Task: estimate the HSE06 hybrid DFT result for neutral Nb_i in NbTa7C4 (P3m1) (48-atom supercell).
Answer: calculated occupied-unoccupied gap 0.000 eV

Task: estimate the HSE06 hybrid DFT result for Sr_K (site 1 of 2) in K2GeSe3 (P-1) (site fraction 1/12).
Answer: calculated occupied-unoccupied gap 0.000 eV

Q: What does DFT (PBEsol) give for Sb_Sn (site 3 of 3) in Sn3Ge5Se3Te5 (Pm) (site fraction 1/6)?
A: The calculated occupied-unoccupied gap is 0.000 eV.

Q: What does r2SCAN+D3(BJ) give for neutral V_S (site 1 of 2) in SnSSe (R3m) (24-atom supercell)?
A: The calculated occupied-unoccupied gap is 0.174 eV.

Task: estimate the HSEsol result for elpasolite TbNaCs2Cl6.
Answer: calculated occupied-unoccupied gap 6.200 eV and maximum site-projected spin moment 5.962 μ_B

Q: What does HSE06 hybrid DFT give for neutral V_Te (site 2 of 4) in Ge3Sb2Se2Te4 (Cm) (33-atom supercell)?
A: The calculated occupied-unoccupied gap is 0.000 eV.

Q: What does HISS give for Ti substituting for La in Rb2LaBiS4 (P2/m) (1 in 4)?
A: The calculated occupied-unoccupied gap is 2.772 eV, the net spin magnetisation per cell is 1 μ_B and the maximum site-projected spin moment is 0.922 μ_B.

Task: estimate the HSE06 hybrid DFT result for Sn2Hg2Cu4Te7I (Cm) (two solute atoms far from each other).
Answer: calculated occupied-unoccupied gap 0.067 eV